| Compound | Symmetry | System | Theory | Remark | Result |
|---|---|---|---|---|---|
| monoclinic HfO<sub>2</sub> | - | substitutional Ta impurity at the Hf site | r2SCAN | - | Q<sub>Bader</sub>(Ta), q = +1 3.04 e; Q<sub>Bader</sub>(Ta), q = 0 2.65 e; Q<sub>Bader</sub>(Ta), q = -1 2.26 e |
| ordered Hf<sub>0.5</sub>Zr<sub>0.5</sub>O<sub>2</sub> | Cmmm, orthorhombic | Ta interstitial defect | r2SCAN | - | Q<sub>Bader</sub>(Ta), q = -2 1.04 e; Q<sub>Bader</sub>(Ta), q = -3 1.10 e |
| zinc-blende GaP | F-43m, cubic | Ta interstitial defect | r2SCAN | this charge state isn't settled | Q<sub>Bader</sub>(Ta), q = +4 1.50 e; Q<sub>Bader</sub>(Ta), q = +2 1.21 e; Q<sub>Bader</sub>(Ta), q = +1 1.07 e; Q<sub>Bader</sub>(Ta), q = 0 0.95 e; Q<sub>Bader</sub>(Ta), q = -1 0.82 e |
| CdI2-type HfS<sub>2</sub> | - | Ta interstitial defect | r²SCAN+rVV10 | this charge state isn't settled | Q<sub>Bader</sub>(Ta), q = +3 1.89 e |